DFT results

Task: estimate the HSE06 ΔSCF on r²SCAN+rVV10 geometries result for a surface Hf atom (bonded to 6 O, and to I of the adsorbate; 1.8 Å below the adsorbate-free surface's top heavy atom; one of 3 alike) beside reacted HfI4 (split into HfI3 (on Hf and O) and I (on Hf)) on HfO2(-111) (monoclinic, hydroxylated, 2.3 terminal OH nm⁻² + 2.3 bridging OH nm⁻²) (coverage = 0.76/nm2) (remark: its lab check passed, but had no case like this; its calibration, in a metal, may not carry over; other products may be lower; less sure for a transition metal in a compound).
Answer: Hf 4f7/2 binding energy (referenced to the vacuum level of the adsorbate-free surface, calibrated to one measured line) 21.40 eV

Q: What does scalar-relativistic MP2 give for the Si + W system (two neutral atoms in free space) (head-on approach along the lowest potential curve found, at the stated c.m. energy) (remark: not checked against measurements)?
A: The closest-approach distance at 300 eV is 0.795 Å.

Task: estimate the B2GP-PLYP-D3(BJ)//ωB97X-D3(BJ) result for the gas-phase dissociative electron attachment e⁻ + RhMe3 → RhMe2⁻ + CH3 (remark: not checked against measurements).
Answer: reaction threshold energy from thermochemistry at 0 K 1.45 eV

Q: What does r²SCAN-D4//ωB97X-D3(BJ) give for the gas-phase dissociative ionization e⁻ + SiMe2(SMe) → SiMe2 + SMe⁺ + 2 e⁻ (remark: not checked against measurements)?
A: The reaction threshold energy from thermochemistry at 0 K is 12.01 eV.

Task: estimate the RPBE on rescaled r²SCAN geometries result for a free-standing (100) slab, 0.75 nm thick, of AlRu (space group Pm-3m) (5-atomic-layer slab, Al termination on both surfaces, ordered N overlayer adsorbed on the upper one at a coverage of 5.6 atoms/nm²) (remark: not checked against measurements).
Answer: energy of adsorption per nitrogen atom from 1/2 N2, negative when bound, neglecting zero-point vibrations 0.50 eV

Task: estimate the r²SCAN+rVV10 result for a 6-layer stack of BN in Ab Bc Ca Ab Bc Ca stacking (atomic planes listed from the bottom, A/B/C for anions and a/b/c for cations) (remark: not checked against measurements).
Answer: share of the CBM partial charge density in layer 5 from the bottom 38 % and share of the CBM partial charge density in layer 6 from the bottom 26 %

Task: estimate the transition-state theory on optB88-vdW//r²SCAN+rVV10 result for tetrakis(dimethylamido)molybdenum adsorbed on methylated amorphous SiO2 with 2.8 Si-CH3/nm² and 1.4 OH/nm² (model of SiOCH) (1.45 nm² supercell, gas pressure 10 Pa) (remark: not checked against measurements; one patch of a glass that a learned potential made; the slab may have a lower form).
Answer: log10(equilibrium coverage) of the molecularly adsorbed species at 250 °C, as a fraction of sites and with reactions neglected -4.2

Q: What does ωB97M(2)//PBE0-D3(BJ) give for the gas-phase reaction Te(NHtBu)2 → Te(NH2)(NHtBu) + Me2C=CH2 (remark: not checked against measurements)?
A: The enthalpy of reaction at 298 K is 74.8 kJ/mol.

Q: What does transition-state theory on HSE06-D3(BJ)//r²SCAN+rVV10 with a ωB97M-V cluster correction give for the etch step (*Si)(*SiH)SiF2 + HF(g) + H2O(g) → (*SiH)SiF3 + *SiH + H2O(g) (HF breaking the Si-Si back bond, with H2O as the proton's relay; once the site has reacted with 1 HF) on H-terminated Si(110) (one H per surface Si atom) (cell area 1.25 nm²) (remark: r2SCAN+rVV10 missed its lab check on barriers)?
A: The base-10 logarithm of the first-order rate constant in s⁻¹ for reaction of the adsorbed reactant at 25 °C is -2.4, the base-10 logarithm of the first-order rate constant in s⁻¹ for reaction of the adsorbed reactant at 250 °C is 3.0 and the base-10 logarithm of the first-order rate constant in s⁻¹ for reaction of the adsorbed reactant at 600 °C is 5.7.

Task: estimate the CCSD(T)//ωB97X-D3(BJ) result for the gas-phase dissociative electron attachment e⁻ + 1-C6H12 → CH2CHCH2CH2⁻ + C2H5 (parent molecule: 1-hexene) (remark: not checked against measurements).
Answer: reaction threshold energy from thermochemistry at 0 K 3.61 eV

Task: estimate the transition-state theory on optB88-vdW//r²SCAN+rVV10 result for the reaction C2H3O2* + H2 → AcOH + H* at a full inhibitor layer of acetic acid (bound by AcOH + OH* → C2H3O2* + H2O; 5.6 per nm²) on Cu2O(100) surface bearing 5.6 bridging OH groups per nm², representing the native oxide of copper (1.43 nm² supercell, gas pressure 10 Pa) (remark: r2SCAN+rVV10 missed its lab check on layers' densities and losses; a lower path may exist; the reference surface relaxed to a lower form).
Answer: log10(net TOF / s⁻¹) at 150 °C, without competing reactions -8.4, log10(net TOF / s⁻¹) at 250 °C, without competing reactions -6.3, log10(net TOF / s⁻¹) at 350 °C, without competing reactions -4.9 and log10(net TOF / s⁻¹) at 450 °C, without competing reactions -3.9

Q: What does ωB97M-V//ωB97X-D3(BJ) give for the gas-phase ion-pair formation e⁻ + EtOH → CH3CHOH⁺ + H⁻ + e⁻ (parent molecule: ethanol) (remark: not checked against measurements)?
A: The reaction threshold energy from thermochemistry at 0 K is 9.83 eV.

Q: What does DFT-r2SCAN give for AlN (space group P63mc) (WZ, [10-10] compression, other σij = 0) (remark: not checked against measurements)?
A: The ideal strength in compression (first peak of true stress vs. strain) is 35.3 GPa, the engineering compressive strain at the ideal compressive strength is 14 % and the σ_ideal/E is 0.101.

Task: estimate the rev-vdW-DF2//r²SCAN+rVV10 result for the reaction GaI3* → Ga vacancy + GaI3(g) at a top Ga atom (originally bonded to 3 F and 2 O) on fluorinated β-Ga2O3(010), with 11.6 F per nm² (1.37 nm² cell) (remark: not checked against measurements; a state may be metastable; the surface is metastable, as it has a lower form).
Answer: E_des of the etch product 3.05 eV

Q: What does DD-PBE0 on HSE06 geometries give for silver on the gallium site in ZnGaInO4 (space group P2/m) (Ga/Zn row ordering, q = +1, S = 1/2, near-Cs symmetry)?
A: The summed spin population Σρ(Ag) is 0.13 electrons, the summed spin population Σρ(Ga) is -0.01 electrons, the summed spin population Σρ(In) is 0.00 electrons, the summed spin population Σρ(O) is 0.85 electrons and the summed spin population Σρ(Zn) is 0.03 electrons.

Task: estimate the rev-vdW-DF2 result for Janus 2H MoSSe monolayer (no substrate) with substitutional Mo_Se (remark: such values missed their lab check).
Answer: (0/+1) defect level above the top of the valence band 0.42 eV, (0/+1) defect level below the bottom of the conduction band 1.20 eV, charge-state transition energy E(+1/0) on the absolute vacuum scale -5.44 eV, (−1/0) defect level above the top of the valence band 1.42 eV, (−1/0) defect level below the bottom of the conduction band 0.19 eV and charge-state transition energy E(0/-1) on the absolute vacuum scale -4.44 eV

Task: estimate the binary-encounter-Bethe (BEB) theory on Hartree-Fock orbitals with an ωB97M-V threshold result for gaseous CoBr3 (name: cobalt tribromide) (remark: not checked against measurements; Hartree-Fock's electronic state may differ from DFT's).
Answer: total ionisation cross section σ_ion for 100 eV electrons 12.9 Å², total ionisation cross section σ_ion for 200 eV electrons 10.0 Å², total ionisation cross section σ_ion for 500 eV electrons 5.87 Å² and total ionisation cross section σ_ion for 1000 eV electrons 3.57 Å²

Q: What does RPBE//r²SCAN+rVV10 give for the reaction MoCl3* → MoCl2* + Cl* (further dissociation; following MoCl5 → MoCl4* + Cl* and then MoCl4* → MoCl3* + Cl*; the grafted Mo is bonded to five Co of the surface) on Co(0001) clean surface (0.84 nm² supercell) (remark: not checked against measurements; the reference surface isn't in its lowest form)?
A: The Ea (relative to the path's starting point) is 0.13 eV and the barrier for the reverse reaction is 0.09 eV.

Q: What does HISS give for the O-site N dopant in amorphous InGaZnO (In/Ga/Zn = 2/1/1) (O site originally coordinated by Ga (1.79 Å), Zn (1.93 Å) and In (2.08 Å)) (remark: a learned potential made the glass; not checked against measurements, and a related check on crystals missed; a single hole may be bound too weakly; one site in one model)?
A: The correlation energy U is 1.04 eV.

Task: estimate the rev-vdW-DF2 result for gaseous Ga2(NHtBu)2Cl4 in the saturated vapor over solid Ga2(NHtBu)2Cl4 (molecular crystal, space group P21/c, 2 formula units per primitive cell) (remark: this method missed its lab check on differences between like compounds; melting and decomposition are ignored; this method overstates metal-organics' vapor pressures, on average over tenfold; a very soft mode may overstate the entropy and pressure; this functional's sublimation energies depend on the pseudopotentials).
Answer: mole fraction at T(P_vap = 1 Torr) 1

Q: What does TASK give for NbAu2 (space group P6/mmm) (remark: not checked against measurements; the lattice has imaginary phonons at 295 K in one or more functionals)?
A: The ρλ along the a axis at constant λ is 31.7 ×10⁻¹⁶ Ω m², the ρλ along the c axis at constant λ is 9.53 ×10⁻¹⁶ Ω m² and the orientation-averaged ρ₀λ figure of merit in the constant-mean-free-path approximation is 17.9 ×10⁻¹⁶ Ω m².

Task: estimate the DFT-r2SCAN result for TiBaO3 (space group P4mm) (tetragonal perovskite structure, in shear on (010) along [001], other stresses relaxed) (remark: in r2SCAN the structure is unstable, or nearly so, even before it's strained; on a coarse k-mesh that may miss the band edges).
Answer: energy gap Eg at the strain of maximum r2SCAN stress 2.66 eV

Q: What does transition-state theory on rev-vdW-DF2//r²SCAN+rVV10 give for the reaction Hf(NMe2)4 → C8H23HfN4* + H* (by C-H scission; Hf(NMe2)4 = tetrakis(dimethylamido)hafnium) at a full inhibitor layer of acetic acid (bound by AcOH → C2H3O2* + ½ H2; 7.4 per nm²), less one molecule per cell, on clean W(110) surface (1.48 nm² supercell, gas pressure 10 Pa) (remark: not checked against measurements; with estimated vibrations)?
A: The kB T² d ln k/dT for the reaction from the adsorbed state at 250 °C is 2.14 eV, the log10 of the first-order rate constant for reaction of the adsorbed species, in s⁻¹, at 250 °C is -12.1 and the log10 of the reaction probability per surface collision at 250 °C is -28.0.

Q: What does TASK on r²SCAN geometries give for bulk InP (F-43m) in which 1.56% of the phosphorus sites are occupied by silicon (impurity density 3.1×10²⁰ cm⁻³) (ordered neutral dopants, r2SCAN+rVV10 lattice parameters of the pristine host, spin-orbit coupling neglected) (remark: not checked against measurements)?
A: The no. of itinerant holes per dopant atom is 1.